Computed values

Q: What does r²SCAN give for CsHgAs (Cmcm)?
A: The electronic permittivity is 6.03, the lowest optical vibration at Γ is 20 cm⁻¹ and the highest vibration at Γ, with the longitudinal shift is 237 cm⁻¹.

Q: What does HSE06 give for antiperovskite Mg3AsN (Pm-3m)?
A: The electronic permittivity is 8.61, the lowest optical vibration at Γ is 143 cm⁻¹ and the highest vibration at Γ, with the longitudinal shift is 629 cm⁻¹.

Task: estimate the r²SCAN result for KLiBe2F6 (P1).
Answer: electronic permittivity 1.82

Task: estimate the r²SCAN result for TiPN3 (Cc).
Answer: electronic permittivity 5.45, lowest optical vibration at Γ 199 cm⁻¹ and highest vibration at Γ, with the longitudinal shift 1165 cm⁻¹